First-principles data

1. (010) Zr2TiN2 surface [C2/m]: r²SCAN+rVV10 work function 3.47 eV
2. TaTe5 [Cmcm], (041) surface: vdW-DF-cx work function 4.41 eV
3. (100) Mg8PdPt2 surface [Immm]: r2SCAN work function 3.78 eV
4. (221) A15 W3Si surface [Pm-3n]: r2SCAN work function 4.31 eV
5. (112) D022 TaAl3 surface [I4/mmm]: r2SCAN work function 4.37 eV [measured: TaAl3 (phase not stated): work function = 3 eV (1500 K, approximate)]
6. (011) YAlC surface [Cmcm]: r²SCAN+D4 work function 3.16 eV
7. (101) Dy2Ni3Si5 surface [Ibam], NSP calculation: r2SCAN work function 4.17 eV
8. (-121) Ti2Ta4Nb5 surface [P-1]: r2SCAN work function 4.63 eV
9. TmCo2Ge2 [I4/mmm], (103) surface: r2SCAN work function 4.35 eV
10. (201) MnIrSi surface [Pnma]: r2SCAN work function 4.48 eV
11. (114) Ca3Tl2Ge3 surface [Pnma]: r2SCAN work function 3.83 eV
12. (310) Th2Al surface [I4/mcm]: r²SCAN+rVV10 work function 3.44 eV
13. (100) HoNiGe3 surface [Cmmm], NSP calculation: r2SCAN work function 4.29 eV
14. Y2ThIr [Pnma], (010) surface: r2SCAN work function 2.83 eV
15. ZrVN [P4/nmm], (001) surface: r2SCAN work function 2.53 eV
16. (010) Ni2Ir surface [Immm]: r²SCAN+rVV10 work function 4.69 eV
17. (010) Ba3Al2Ge3 surface [Cmcm]: r2SCAN work function 2.04 eV
18. (210) TiRh2Cu surface [Fm-3m]: r²SCAN+rVV10 work function 4.38 eV
19. (11-20) Fe2Co2Ge surface [R-3m]: r2SCAN work function 4.72 eV
20. Ni3Si [Pm-3m], (111) surface, no spin: r2SCAN work function 5.08 eV
21. Pt5Be4Cd [P4/mmm], (001) surface: LDA work function 3.57 eV
22. (10-10) Ta2Mn3Ru surface [P63/mmc]: r2SCAN work function 4.13 eV
23. (210) Pd4SiAs surface [Pnma]: r2SCAN work function 4.88 eV
24. Ca3Ga3Si2 [Cmcm], (114) surface: r2SCAN work function 3.53 eV
25. (221) MgHf3N surface [Pm-3m]: r2SCAN work function 3.80 eV
26. InTe2 [Cmcm], (130) surface: r²SCAN+rVV10 work function 5.25 eV
27. (100) KCdGe surface [P21/c]: r2SCAN work function 2.34 eV
28. (121) Ti5Ge4 surface [Pnma]: r2SCAN work function 4.35 eV
29. (101) RhAu4 surface [I4/m]: r²SCAN+rVV10 work function 5.35 eV
30. (100) HfTiSe4 surface [P2/m]: optB86b-vdW work function 5.52 eV
31. (110) Zr5RuSb2 surface [I4/mcm]: r2SCAN work function 3.90 eV
32. SmTiPt6 [P4/mmm], (112) surface: r2SCAN work function 4.71 eV